DFT results

Compound  Case  Method  IAO partial charge of Ag [e]  Average IAO charge per SO4 ligand [e]
[Ag(SO4)2]³⁻ in aqueous solution  linear, singlet, ligand bound by 2 sulfuryl O; ligand, in any protonation state: sulfate  ωB97M-V/SMD//B3LYP-D4 with no outer waters  0.69  -1.85